| Formula | Case | Method | Remark | ¹⁷O quadrupole coupling constant [MHz] | Nuclear quadrupole coupling asymmetry η |
|---|---|---|---|---|---|
| alpha-quartz SiO2 | N-Cu pair (N_O–Cu_i), charge +2, spin 1, about C1 symmetry, nucleus: O with 2 Si at 1.63 to 1.67 Å, 3.46 Å from the atom with the most spin | HSE06 | the sign means little, as η is near 1 | -4.74 | 0.96 |